Calculated properties

Within GGA-PBEsol, CoAu3Ta4 in P-3m1 is found to have a density of states N(E) averaged over approximately EF ± 0.2 eV of 0.717 states/eV per atom.

ordered Sr0.25Ca0.75Cu in P3m1 was studied in PET-OMAD-S (machine-learned potential), where its Voigt–Reuss–Hill shear modulus equals 13.21 GPa, its polycrystalline Young's modulus (Hill) equals 34.35 GPa, its c11 equals 63.34 GPa, its c12 equals 27.66 GPa, its c13 equals 13.53 GPa and its c33 equals 36.37 GPa.

Within optPBE-vdW, CuAuLi8 in I4_1/a (-0.5% biaxial strain parallel to (001)) is found to have a density of states N(E) averaged over approximately EF ± 0.4 eV of 0.371 states/eV per atom.

O1-nickel dioxide (input structure in space group C2/m) was studied in r2SCAN+rVV10, where its V/N equals 10 Å³/atom.